First-principles data

Pd$_2$As/InAs(001) interface by r2SCAN with HSE06 band edges (remark: this method failed its lab check) => electron injection barrier -0.37 eV, hole injection barrier 0.62 eV